Within r2SCAN ΔSCF on r2SCAN+rVV10 geometries, an I atom (bonded to Hf; one of 2 alike) of intact adsorbed HfI4 on ZrO2(-111) (monoclinic, hydroxylated, bridging OH at 4.5 nm⁻²) (adsorption density 0.75 nm⁻²) (remark: not checked against measurements; a bond of the surface opens) is found to have an I 3d5/2 binding energy shift relative to I bonded to Hf in gas-phase HfI4 of -2.96 eV, an initial-state contribution to the I 3d5/2 core-level shift relative to I bonded to Hf in gas-phase HfI4 of -2.04 eV and a screening contribution to the I 3d5/2 binding energy shift with respect to I bound to Hf in gaseous HfI4 of -0.92 eV.

Within PBEsol ΔSCF on r2SCAN+rVV10 geometries, an I atom (in I2Si; bonded to Si) of reacted SiI4 (split into I2Si (on Co and Si) and 2 × I (on Co and Si)) on clean Si-Co-Si trilayer-terminated CoSi2(111) (adsorption density 0.91 nm⁻²) (remark: not checked against measurements; other products may be lower) is found to have an I 3d5/2 BE shift (after adding the work function of the surface without adsorbates, reference: I attached to Si in SiI4 vapor) of -1.54 eV.

An I atom (bonded to Hf, and to 2 Hf of the surface) of intact adsorbed HfI4 on HfO2(-111) (monoclinic, clean surface) (adsorption density 0.76 nm⁻²) was studied in r2SCAN ΔSCF on r2SCAN+rVV10 geometries (remark: not checked against measurements), where its I 3d5/2 binding energy shift relative to I bonded to Hf in gas-phase HfI4 equals -1.64 eV, its initial-state contribution to the I 3d5/2 core-level shift relative to I bonded to Hf in gas-phase HfI4 equals -0.48 eV and its screening contribution to the I 3d5/2 binding energy shift with respect to I bound to Hf in gaseous HfI4 equals -1.16 eV.

An I atom (in HfI3; bonded to Hf; accepting an H bond from O; one of 3 alike) of the adsorbed product of the step O-H* + HfI4 → O-HfI3* + HI on surface-hydroxylated (0001) α-Al2O3 (areal density of bridging OH = 15.3 nm⁻²) (adsorption density 0.73 nm⁻²) was studied in PBEsol ΔSCF on r2SCAN+rVV10 geometries (remark: not checked against measurements; the product may have lower forms), where its I 3d5/2 binding energy shift relative to I bonded to Hf in gas-phase HfI4 equals -2.90 eV.